Simulation summary

initially bare m-WO3(001) after adsorption of 0.9 HCl/nm², 1.08 nm² surface cell by r2SCAN+rVV10 → mean atoms-in-molecules (AIM) charge by Bader partitioning for added Cl with W coordination number 1 -0.58 e, mean length of the Cl-W bonds formed by added Cl with W coordination number 1 2.518 angstrom